Simulation summary

In3LaS6 [P21/m, no. 11] by HSE06 -> calculated smallest direct gap 2.05 eV, calculated SOC-corrected band gap 1.99 eV
Ag2CdSe3SiTe [Cm, no. 8] by HSE06 -> calculated smallest direct gap 1.25 eV, calculated SOC-corrected band gap 1.17 eV, mass density 5.48 g/cm³, energy above the lowest-energy combination of other phases 39 meV/atom
MoN4Zn3 [Pmm2, no. 25] by HSE06 -> calculated smallest direct gap 2.02 eV, mass density 5.75 g/cm³
Ca2Pb3O8 [C2/m] by HSE06 -> calculated smallest direct gap 2.64 eV
AgO6TaW [R3, no. 146] by r2SCAN+rVV10 -> calculated smallest direct gap 1.98 eV
Al5In3O12 [Ia-3d, no. 230] by HSE06 -> calculated smallest direct gap 4.32 eV, mass density 5.40 g/cm³, energy above the lowest-energy combination of other phases 58 meV/atom
As4CdSn2Zn [I-4, no. 82] by HSE06+D3 -> calculated smallest direct gap 0.66 eV, calculated SOC-corrected band gap 0.54 eV, mass density 5.76 g/cm³, energy above the lowest-energy combination of other phases 5 meV/atom
HgTe4Zn3 [P-43m, no. 215] by HSE06 -> calculated smallest direct gap 1.60 eV, calculated SOC-corrected band gap 1.29 eV
SrPt4As6 [C2/c] by HSE06 -> calculated smallest direct gap 0.53 eV
O6ScSr2Ta [P21/c, no. 14] by HSE06 -> calculated smallest direct gap 5.18 eV, mass density 6.33 g/cm³, energy above the lowest-energy combination of other phases -67 meV/atom
Ba2ZnMoO6 [Fm-3m] by HSE06 -> calculated smallest direct gap 3.79 eV, mass density 6.65 g/cm³, energy above the lowest-energy combination of other phases 13 meV/atom
Cs2GeTe3 [Cmc21] by HSE06 -> calculated smallest direct gap 1.96 eV
H64Sn15Ti [P1, no. 1] by HSE06 -> calculated smallest direct gap 3.02 eV, calculated SOC-corrected band gap 3.00 eV
Mg4Se5Zn [R3m, no. 160] by HSE06 -> calculated smallest direct gap 3.05 eV, calculated SOC-corrected band gap 2.92 eV
BiCsF6 [R-3, no. 148] by HSE06 -> calculated smallest direct gap 5.53 eV, calculated SOC-corrected band gap 5.29 eV
AgCdInS3 [Cm, no. 8] by HSE06 -> calculated smallest direct gap 1.26 eV, calculated SOC-corrected band gap 1.25 eV